First-principles data

Ga2Al3As2Sb3 (Cm)
functional: HSE06@PBE
calculated minimum direct band gap: 1.013 eV

Hf2Zr2TaNbN6 (C2)
functional: revPBE
electronic density of states near the Fermi level (within about 0.4 eV): 0.333 states/eV per atom

cubic Laves phase ScIr2
functional: DFT (PBE)
electronic density of states near the Fermi level (within about 0.4 eV): 0.794 states/eV per atom

Co6PdPtSi8 (R3)
functional: GFN1-xTB (tight binding)
c44: 59.76 GPa
highest Γ-point phonon frequency of the simulation cell: 385.4 cm⁻¹
mixing enthalpy with respect to R3 Co3PdSi4 and R3 Co3PtSi4: -1.155 meV per atom
VRH Poisson's ratio: 0.347
vL (polycrystal): 5.580 km s⁻¹
vt (polycrystal): 2.701 km s⁻¹

CdZnS2 (P3m1), (11-20) surface, 4.0 Å thick film
functional: DFT (PBE)
surface energy per unit area: 0.24 J/m2

FeCoPd2 (Pmmm), (110) surface, 8.7 Å thick film
functional: DFT (PBE)
⟨dNN⟩: 2.542 angstrom
separation of the film's two opposite outermost atomic planes: 6.636 angstrom
minimum interatomic distance: 2.420 angstrom

Zn4SnSiO8 (I-4), neutral O interstitial, 28-atom cell, from the pure elements
functional: DFT (PBEsol)
energy of formation: 1.59 eV

Na4ZnCdS4 (I222)
functional: DFT (PBEsol)
mean high-frequency relative permittivity: 4.489
static refractive index n(0) averaged over directions: 2.119